Calculated properties

r2SCAN predicts that Cu3 Ga2 Ti3 in #47 has a Curie point of 149 K, a T_MFA of 334 K, a Weiss temperature of 317 K and a spin-wave bandwidth of 509 meV. r2SCAN gives As3 Rh4 Sr2 Ti1 in #115 a shortest Rh–As bond length of 2.51 Å, a shortest Ti–Rh bond length of 2.53 Å and a shortest Sr–As bond length of 3.18 Å. r2SCAN predicts that Ca1 In2 Sc1 in #123 has an atomic volume of 24.7 Å3/atom. r2SCAN gives ilmenite-type NaNbO3 a valence-band separation Ev1 − Ev2 of 0.00 eV.